Simulation summary

Pd5CuGa6 in C2/m, neutral Cu-on-Pd antisite (site 3 of 3), 36-atom cell | r²SCAN | average outward displacement of the defect's nearest neighbors: -0.026 Å | largest displacement magnitude among host-lattice atoms: 0.131 Å
orthorhombic TiVO₄ in Pnc2, neutral vanadium monovacancy, 24-atom cell | r²SCAN | average outward displacement of the defect's nearest neighbors: 0.192 Å | largest displacement magnitude among host-lattice atoms: 0.299 Å
orthorhombic Fe₂ZrO₅ in Cmcm, neutral O monovacancy (next to 2 Fe and 2 Zr), 48-atom cell | r²SCAN (remark: doubtful: the run may have ended in a false, metastable or unconverged electronic or spin state) | average outward displacement of the defect's nearest neighbors: 0.046 Å | largest displacement magnitude among host-lattice atoms: 0.217 Å
cubic ScHfPtPd in F-43m, neutral Pt monovacancy, 32-atom cell | r²SCAN | average outward displacement of the defect's nearest neighbors: -0.043 Å | largest displacement magnitude among host-lattice atoms: 0.084 Å
trigonal Zr₆CN₂ in P-31m, neutral Zr monovacancy, 27-atom cell | r²SCAN | average outward displacement of the defect's nearest neighbors: 0.141 Å | largest displacement magnitude among host-lattice atoms: 0.164 Å
Ba3Sc2TaO9 in P-3m1, neutral Sc-on-Ba antisite (site 1 of 2), 30-atom cell | r²SCAN | average outward displacement of the defect's nearest neighbors: -0.028 Å | largest displacement magnitude among host-lattice atoms: 0.662 Å
tetragonal Nb₅Ga₂Sb in I4/mcm, neutral Sb monovacancy, 32-atom cell | r²SCAN | average outward displacement of the defect's nearest neighbors: -0.110 Å | largest displacement magnitude among host-lattice atoms: 0.167 Å
tetragonal Nb₂Mo₃ in P4/mmm, neutral Mo monovacancy (site 4 of 4), 40-atom cell | r²SCAN | average outward displacement of the defect's nearest neighbors: -0.022 Å | largest displacement magnitude among host-lattice atoms: 0.030 Å
tetragonal La₂Pt₃Zn₄In in P-4m2, neutral Pt on the Zn site (site 2 of 3), 30-atom cell | r²SCAN | average outward displacement of the defect's nearest neighbors: 0.033 Å | largest displacement magnitude among host-lattice atoms: 0.122 Å
orthorhombic CoNi₂ in Immm, neutral Ni monovacancy, 27-atom cell | r²SCAN | average outward displacement of the defect's nearest neighbors: -0.019 Å | largest displacement magnitude among host-lattice atoms: 0.034 Å
orthorhombic magnesium oxide in Ibam, neutral O monovacancy (site 1 of 3), 48-atom cell | r²SCAN | average outward displacement of the defect's nearest neighbors: 0.019 Å | largest displacement magnitude among host-lattice atoms: 0.043 Å
tetragonal NpGe₃ in P4/mmm, neutral Np monovacancy, 32-atom cell | GGA-PBEsol | average outward displacement of the defect's nearest neighbors: -0.119 Å | largest displacement magnitude among host-lattice atoms: 0.124 Å
AlSeO4F in P-1, neutral F vacancy, 28-atom cell | HSE | average outward displacement of the defect's nearest neighbors: 0.197 Å
cubic TiPdZn₂ in F-43m, neutral Ti monovacancy, 32-atom cell | r²SCAN | average outward displacement of the defect's nearest neighbors: -0.341 Å | largest displacement magnitude among host-lattice atoms: 0.726 Å
RhSn4 in C2/m, neutral Rh-on-Sn antisite, 30-atom cell | r²SCAN | average outward displacement of the defect's nearest neighbors: 0.260 Å | largest displacement magnitude among host-lattice atoms: 1.104 Å
TiRuGe in Pnma, neutral Ru-on-Ti antisite, 24-atom cell | r²SCAN | average outward displacement of the defect's nearest neighbors: -0.035 Å | largest displacement magnitude among host-lattice atoms: 0.336 Å